{"formula": "TiSi2C3", "sg": "P3m1", "xc": "rSCAN", "enthalpy of formation [eV/atom]": -0.3}
{"formula": "Y₃Ru₂Au", "sg": "P4/mmm", "xc": "PET-OMat-S (machine-learned potential)", "enthalpy of formation [eV/atom]": -0.5}
{"formula": "ScGaN2", "sg": "R3m", "xc": "PBEsol", "enthalpy of formation [eV/atom]": -1.1}
{"formula": "Mo3Ir", "sg": "Pm-3n", "xc": "PET-OMAD-S (machine-learned potential)", "enthalpy of formation [eV/atom]": -0.1}
{"formula": "ZrTaTi₂", "sg": "Fm-3m", "xc": "MACE-MPA-0 (machine-learned potential)", "enthalpy of formation [eV/atom]": 0.1}
{"formula": "W₅Ti₃", "sg": "Pm", "xc": "HSE06", "remark": "doubtful: it includes the strain energy of another functional's geometry", "enthalpy of formation [eV/atom]": 0.1}
{"formula": "RbSbO₂", "sg": "C2/c", "xc": "vdW-DF2", "enthalpy of formation [eV/atom]": -1.7}
{"formula": "In₂SnTeO₈", "sg": "Cmmm", "xc": "PBEsol", "enthalpy of formation [eV/atom]": -1.5}
{"formula": "LaLiSTe", "sg": "R-3m", "xc": "PET-OMat-S (machine-learned potential)", "enthalpy of formation [eV/atom]": -1.7}
{"formula": "Sn₂PbTe₃", "sg": "P6₃22", "xc": "r2SCAN", "enthalpy of formation [eV/atom]": -0.3}
{"formula": "TiCu₂", "sg": "Cmcm", "xc": "HSE06", "enthalpy of formation [eV/atom]": -0.1}
{"formula": "Ba₃Hf₃Sb₂P₄", "sg": "P-1", "xc": "WC", "enthalpy of formation [eV/atom]": -1.1}
{"formula": "Hf₂PtS₂Se₄", "sg": "P3m1", "xc": "r2SCAN+rVV10", "enthalpy of formation [eV/atom]": -1.2}
{"formula": "AuSeCl", "sg": "P-1", "xc": "HSE06+D3(BJ)", "enthalpy of formation [eV/atom]": -0.2}
{"formula": "HfZr2TiN2", "sg": "Pm", "xc": "vdW-DF-cx", "remark": "doubtful: it includes the strain energy of another functional's geometry", "enthalpy of formation [eV/atom]": -1.4}
{"formula": "In2Bi2Se5", "sg": "P-3m1", "xc": "SevenNet-0+D3(BJ) (machine-learned potential)", "enthalpy of formation [eV/atom]": -0.5}